DFT results

compound  case  method  Bader charge of Mo (ground state) [e]  Bader charge of Mo (with the core hole, counting its charge) [e]
Mo(110)-(2×1) with 0.5 ML of O in threefold hollow sites  surface Mo atom (bonded to O and 10 Mo, and to N of the adsorbate; 1.1 Å below the adsorbate-free surface's top heavy atom; one of 2 alike) beside intact adsorbed NH2, θ = 0.89 nm⁻²  r²SCAN on r²SCAN+rVV10 geometries  0.60  0.14